Calculated properties

Compound & Symmetry & Method & Remark & Result \\
\hline
InPt$_{2}$Sc$_{2}$ & P4/mbm, No. 127 & r2SCAN meta-GGA & metallic, and in good metals electrons carry most of the heat & B/G ratio 2.86; speed of longitudinal sound waves 4.22 km s⁻¹; transverse sound velocity 2.06 km s⁻¹; average sound velocity 2.31 km s⁻¹; Θ$_{D}$ 258 K; minimum lattice thermal conductivity κ$_{min}$ 0.65 W m-1 K-1 \\
Co$_{2}$KF$_{6}$ & C2/m, No. 12 & r2SCAN+U & - & effective hole mass parallel to b 3.0 m_0 \\
AlGa$_{2}$Pd$_{8}$ & Immm, No. 71 & r2SCAN meta-GGA & - & R at λ = 450 nm 60 %; R at λ = 550 nm 61 %; R at λ = 633 nm 61 %; R at λ = 650 nm 61 % \\
In$_{3}$Au$_{10}$ & P6$_{3}$/m, No. 176 & r2SCAN meta-GGA & - & real relative permittivity (n² − k²) at 633 nm -12; imaginary part of the relative permittivity at 633 nm 8.3 \\
MoK$_{3}$F$_{8}$ & C2/c, No. 15 & r2SCAN+U & - & μ_Mo 0.61 Bohr magnetons \\
FeCoGe₄ & I4/mcm & r2SCAN meta-GGA & - & imaginary part of the interband dielectric function at 0.5 eV 59; imaginary part of the interband dielectric function at 0.75 eV 44; imaginary part of the interband dielectric function at 1 eV 34; imaginary part of the interband dielectric function at 1.25 eV 42; imaginary part of the interband dielectric function at 1.5 eV 41; imaginary part of the interband dielectric function at 2 eV 34 \\
C$_{15}$H$_{14}$BrNO$_{2}$ & P-1, No. 2 & r2SCAN+rVV10 & - & conduction-band density-of-states effective mass 2.2 m_0; 300 K effective density of conduction-band states N$_{C}$ 8.1e+19 per cm³; gap to the next-higher conduction band 0.09 eV; hole effective mass m$_{h}$* 6.0 m_0; m$_{dh}$* 5.2 m_0; effective density of states in the valence band at 300 K 2.9e+20 per cm³ \\
ZrMg & P4/nmm, No. 129 & r2SCAN meta-GGA & - & elastic tensor component C$_{11}$ 135 GPa; elastic tensor component C$_{12}$ 12.4 GPa; elastic tensor component C$_{13}$ 39.4 GPa; elastic tensor component C$_{33}$ 75.5 GPa; elastic tensor component C$_{44}$ 52.7 GPa; elastic tensor component C$_{66}$ 6.8 GPa \\